First-principles data

formula & system & theory & remark & Rh 3d5/2 binding energy (referenced to the Fermi level, calibrated to one measured line) [eV] & XPS chemical shift of Rh 3d5/2 from the substrate component [eV] \\
\hline
clean Rh(111) surface & surface Rh atom (bonded to H and 9 Rh, and to C of the adsorbate; 0.1 Å above the adsorbate-free surface's top heavy atom) beside the adsorbed product of the step AlMe3 → AlMe2* + Me*, at a coverage of 1.01/nm² & RPBE ΔSCF on r2SCAN+rVV10 geometries & its lab check passed, but had no case like this; the product may have lower forms & 307.04 & -0.18 \\